Simulation summary

| compound | symmetry | method | result |
|---|---|---|---|
| Zr5PtSb3 | P63/mcm | r²SCAN | Sb 5p orbital occupancy per atom 3.6; centroid of the occupied Sb 5p PDOS (EF = 0) -3.62 eV |
| monoclinic La2NiSnN | No. 11 | r²SCAN | La 5d orbital occupancy per atom 1.8; centroid of the occupied La 5d PDOS (EF = 0) -2.19 eV; La 4f orbital occupancy per atom 0.2; centroid of the occupied La 4f PDOS (EF = 0) -1.73 eV; Ni 3d orbital occupancy per atom 8.8; centroid of the occupied Ni 3d PDOS (EF = 0) -1.64 eV |
| hexagonal TmTc2 | No. 194 | r²SCAN | Tm 5d orbital occupancy per atom 2.1; centroid of the occupied Tm 5d PDOS (EF = 0) -2.13 eV; Tc 4d orbital occupancy per atom 6.1; centroid of the occupied Tc 4d PDOS (EF = 0) -2.47 eV |
| monoclinic PtAuZn6 | No. 12 | r²SCAN | Pt 5d orbital occupancy per atom 9.4; centroid of the occupied Pt 5d PDOS (EF = 0) -3.35 eV; Au 5d orbital occupancy per atom 9.8; centroid of the occupied Au 5d PDOS (EF = 0) -5.26 eV; Zn 3d orbital occupancy per atom 10; centroid of the occupied Zn 3d PDOS (EF = 0) -7.71 eV |
| orthorhombic Mg3Hf2Ni2 | No. 65 | r²SCAN | Hf 5d orbital occupancy per atom 3.3; centroid of the occupied Hf 5d PDOS (EF = 0) -2.38 eV; Ni 3d orbital occupancy per atom 8.8; centroid of the occupied Ni 3d PDOS (EF = 0) -2.51 eV |
| monoclinic Ca2MnScO6 | No. 14 | r2SCAN+U | Mn 3d orbital occupancy per atom 4.7; centroid of the occupied Mn 3d PDOS (EF = 0) -3.70 eV; Sc 3d orbital occupancy per atom 1.3; centroid of the occupied Sc 3d PDOS (EF = 0) -2.47 eV; O 2p orbital occupancy per atom 5.0; centroid of the occupied O 2p PDOS (EF = 0) -1.91 eV |
| tetragonal YAu2Ga2 | No. 139 | r²SCAN | Ga 4p orbital occupancy per atom 2.6; centroid of the occupied Ga 4p PDOS (EF = 0) -3.37 eV |
| ThPd6Pb | P4/mmm | r²SCAN | Pb 6s orbital occupancy per atom 1.6; centroid of the occupied Pb 6s PDOS (EF = 0) -8.95 eV; Pb 6p orbital occupancy per atom 2.3; centroid of the occupied Pb 6p PDOS (EF = 0) -4.07 eV |
| rhombohedral Na3In3RhO8 | No. 166 | r²SCAN | O 2p orbital occupancy per atom 5.0; normalized first moment of the occupied O 2p projected density of states about the VBM -2.78 eV |
| Pb2TcF8 | C2/m | r²SCAN | Pb 6s orbital occupancy per atom 1.9; normalized first moment of the occupied Pb 6s projected density of states about the VBM -5.11 eV; Pb 6p orbital occupancy per atom 0.6; normalized first moment of the occupied Pb 6p projected density of states about the VBM -4.24 eV; Tc 4d orbital occupancy per atom 4.5; normalized first moment of the occupied Tc 4d projected density of states about the VBM -3.19 eV |
| triclinic C15H15NO3S | No. 2 | r2SCAN+rVV10 | N 2p orbital occupancy per atom 3.9; normalized first moment of the occupied N 2p projected density of states about the VBM -5.40 eV; S 3p orbital occupancy per atom 1.5; normalized first moment of the occupied S 3p projected density of states about the VBM -7.32 eV |
| hexagonal YTaN2 | No. 194 | r²SCAN | Y 4d orbital occupancy per atom 1.6; centroid of the occupied Y 4d PDOS (EF = 0) -4.86 eV; Ta 5d orbital occupancy per atom 3.3; centroid of the occupied Ta 5d PDOS (EF = 0) -4.01 eV; N 2p orbital occupancy per atom 4.1; centroid of the occupied N 2p PDOS (EF = 0) -5.27 eV |
| Co3MnN4 | I-42m | r²SCAN | Co 3d orbital occupancy per atom 7.3; centroid of the occupied Co 3d PDOS (EF = 0) -2.85 eV; Mn 3d orbital occupancy per atom 5.3; centroid of the occupied Mn 3d PDOS (EF = 0) -3.40 eV; N 2p orbital occupancy per atom 4.2; centroid of the occupied N 2p PDOS (EF = 0) -5.34 eV |
| tetragonal LaNiRhIn2 | No. 129 | r²SCAN | La 5d orbital occupancy per atom 2.0; centroid of the occupied La 5d PDOS (EF = 0) -2.42 eV; La 4f orbital occupancy per atom 0.2; centroid of the occupied La 4f PDOS (EF = 0) -1.61 eV; Ni 3d orbital occupancy per atom 8.9; centroid of the occupied Ni 3d PDOS (EF = 0) -1.55 eV |
| monoclinic RbKMn2Br6 | No. 15 | r2SCAN+U+rVV10 | Br 4p orbital occupancy per atom 5.7; normalized first moment of the occupied Br 4p projected density of states about the VBM -1.31 eV |
| LiPd2In | I4/mmm | r²SCAN | Pd 4d orbital occupancy per atom 9.4; centroid of the occupied Pd 4d PDOS (EF = 0) -3.00 eV; In 5s orbital occupancy per atom 1.2; centroid of the occupied In 5s PDOS (EF = 0) -6.10 eV; In 5p orbital occupancy per atom 2.2; centroid of the occupied In 5p PDOS (EF = 0) -3.15 eV |
| hexagonal Sc8IrGa3 | No. 186 | r²SCAN | Sc 3d orbital occupancy per atom 1.8; centroid of the occupied Sc 3d PDOS (EF = 0) -1.53 eV; Ir 5d orbital occupancy per atom 8.0; centroid of the occupied Ir 5d PDOS (EF = 0) -2.99 eV; Ga 4s orbital occupancy per atom 1.3; centroid of the occupied Ga 4s PDOS (EF = 0) -6.46 eV |
| tetragonal LaMg2Sn | No. 123 | r²SCAN | Sn 5p orbital occupancy per atom 3.3; centroid of the occupied Sn 5p PDOS (EF = 0) -2.09 eV |
| Sc2FeAl4Si2 | I4/mmm | r²SCAN | Sc 3d orbital occupancy per atom 2.0; centroid of the occupied Sc 3d PDOS (EF = 0) -2.10 eV; Fe 3d orbital occupancy per atom 7.2; centroid of the occupied Fe 3d PDOS (EF = 0) -1.78 eV; Al 3p orbital occupancy per atom 2.1; centroid of the occupied Al 3p PDOS (EF = 0) -4.09 eV |
| Y4Ge7 | C2221 | r²SCAN | Y 4d orbital occupancy per atom 2.2; centroid of the occupied Y 4d PDOS (EF = 0) -2.70 eV; Ge 4s orbital occupancy per atom 1.4; centroid of the occupied Ge 4s PDOS (EF = 0) -8.86 eV; Ge 4p orbital occupancy per atom 2.8; centroid of the occupied Ge 4p PDOS (EF = 0) -3.42 eV |
| orthorhombic Ni2MnIrO8 | No. 65 | r2SCAN+U | Ni 3d orbital occupancy per atom 8.1; centroid of the occupied Ni 3d PDOS (EF = 0) -3.23 eV; Mn 3d orbital occupancy per atom 4.7; centroid of the occupied Mn 3d PDOS (EF = 0) -4.45 eV; Ir 5d orbital occupancy per atom 6.1; centroid of the occupied Ir 5d PDOS (EF = 0) -5.20 eV |
| tetragonal La4Pd3Te8 | No. 115 | r2SCAN+rVV10 | La 5d orbital occupancy per atom 2.0; La 4f orbital occupancy per atom 0.2; centroid of the occupied La 4f PDOS (EF = 0) -1.86 eV; Pd 4d orbital occupancy per atom 9.4; centroid of the occupied Pd 4d PDOS (EF = 0) -2.97 eV; Te 5s orbital occupancy per atom 1.7 |
| monoclinic Ba4IrAg | No. 15 | r²SCAN | Ba 5p orbital occupancy per atom 6.0; centroid of the occupied Ba 5p PDOS (EF = 0) -14.23 eV; Ir 5d orbital occupancy per atom 8.8; centroid of the occupied Ir 5d PDOS (EF = 0) -1.79 eV; Ag 4d orbital occupancy per atom 9.9; centroid of the occupied Ag 4d PDOS (EF = 0) -5.03 eV |
| tetragonal TiNb3Ru4 | No. 123 | r²SCAN | Ti 3d orbital occupancy per atom 2.7; centroid of the occupied Ti 3d PDOS (EF = 0) -3.04 eV; Nb 4d orbital occupancy per atom 4.0; centroid of the occupied Nb 4d PDOS (EF = 0) -3.21 eV; Ru 4d orbital occupancy per atom 7.3; centroid of the occupied Ru 4d PDOS (EF = 0) -3.29 eV |